compound; system; functional; quadrupole coupling eQVzz/h of ⁶⁷Zn [MHz]; net spin on the atom (in its Voronoi cell) [electrons]
B4 ZnO; F substitutional on O next to the Zn vacancy, charge 0, spin 1/2, about C1 symmetry, nucleus: Zn with 4 O at 1.94 to 2.00 Å, 2.0 Å from the atom with the most spin, the lower in isotropic coupling's size of 2 such; DD-PBE0 on HSE06 geometries; 17.0; 0.005